Computed values

Formula; System; Theory; Remark; Result
Pca2_1 Hf0.5Zr0.5O2(001) ferroelectric capacitor with Si-terminated CoSi2(001) electrodes under short-circuit boundary conditions; 6 cation planes thick, ordered alloy, fluorite-type CoSi2 strained to fit the film, abrupt single-domain model, polarization counted from cubic fluorite, planes counted from the interface that the polarization points away from; r2SCAN+rVV10; "not checked against measurements; the electrode is strained by up to 5.1%"; "cation–anion polar displacement along the film normal in cation plane 2 0.29 Å; cation–anion polar displacement along the film normal in cation plane 3 0.29 Å; cation–anion polar displacement along the film normal in cation plane 4 0.30 Å; cation–anion polar displacement along the film normal in cation plane 5 0.28 Å"
(001)-oriented polar orthorhombic Hf0.5Zr0.5O2 (space group Pca2_1) between short-circuited (110)-oriented molybdenum electrodes; 8 cation planes thick, ordered alloy, bcc Mo strained to fit the film, abrupt single-domain model, polarization counted from cubic fluorite, polarized from bottom to top, with one O moved from the film's outermost layer into the electrode at the top interface, one per 79 Å², neutral cell, planes counted from the interface that the polarization points away from; r2SCAN+rVV10; not checked against measurements; "cation–anion polar displacement along the film normal in cation plane 2 0.27 Å; cation–anion polar displacement along the film normal in cation plane 3 0.29 Å; cation–anion polar displacement along the film normal in cation plane 4 0.29 Å; cation–anion polar displacement along the film normal in cation plane 5 0.29 Å; cation–anion polar displacement along the film normal in cation plane 6 0.30 Å; cation–anion polar displacement along the film normal in cation plane 7 0.30 Å"
orthorhombic (Pca2_1) Hf0.5Zr0.5O2(001) ferroelectric capacitor with Ti-terminated TiN(111) electrodes at zero bias; 8 cation planes thick, ordered alloy, rock-salt TiN strained to fit the film, abrupt single-domain model, polarization counted from cubic fluorite, with 1/6 O removed for each outermost cation at its top interface, polarized away from the top interface, planes counted from the interface that the polarization points away from; r2SCAN+rVV10; "not checked against measurements; the film became distorted at an interface"; "cation–anion polar displacement along the film normal in cation plane 2 0.26 Å; cation–anion polar displacement along the film normal in cation plane 3 0.27 Å; cation–anion polar displacement along the film normal in cation plane 4 0.27 Å; cation–anion polar displacement along the film normal in cation plane 5 0.26 Å; cation–anion polar displacement along the film normal in cation plane 6 0.26 Å; cation–anion polar displacement along the film normal in cation plane 7 0.18 Å"
(001)-oriented polar orthorhombic Hf0.5Zr0.5O2 (space group Pca2_1) between short-circuited (110)-oriented tungsten electrodes; 8 cation planes thick, ordered alloy, bcc W strained to fit the film, abrupt single-domain model, polarization counted from cubic fluorite, with 1/2 O removed and 1/2 F added for each outermost cation at its top interface, polarized away from the top interface, planes counted from the interface that the polarization points away from; r2SCAN+rVV10; not checked against measurements; "cation–anion polar displacement along the film normal in cation plane 2 0.31 Å; cation–anion polar displacement along the film normal in cation plane 3 0.32 Å; cation–anion polar displacement along the film normal in cation plane 4 0.32 Å; cation–anion polar displacement along the film normal in cation plane 5 0.32 Å; cation–anion polar displacement along the film normal in cation plane 6 0.33 Å; cation–anion polar displacement along the film normal in cation plane 7 0.33 Å"